First-principles data

compound & space group & system & functional & ΔE_f without atomic relaxation [eV] & variation of the total magnetic moment [μ_B] \\
\hline
BaMgRhIn3 & Pmma, no. 51 & neutral Va_Ba defect, Ba-rich & r2SCAN & 3.10 & 0.0 \\
AlB2-type vanadium diboride & - & neutral Va_V defect, V-rich & r2SCAN & 2.28 & 0.0 \\
W7MoSe16 & P-6m2, no. 187 & neutral Va_Se defect, site 6n at 0.5 0.5 0.37, Se-rich & r²SCAN+rVV10 & 3.38 & 0.0 \\
Pt4B & R-3m & neutral Pt vacancy, site 6c at 0 0 0.09, Pt-rich & r2SCAN & 0.94 & 0.0 \\
MgZnO2 & Pmc21, no. 26 & neutral Va_Mg defect, Mg-rich & r2SCAN & 9.53 & 2 \\
BaHfN2 & P4/nmm, no. 129 & neutral Va_Hf defect, Hf-rich & r2SCAN & 12.23 & 2 \\
CaGa4O7 & C2/c & neutral O vacancy, site 8f at 0.11 0.25 0.64, O-rich & r2SCAN & 4.92 & 0.0 \\
Y2MoO6 & I41/acd, no. 142 & neutral Va_Y defect, Y-rich & r2SCAN & 15.42 & 1 \\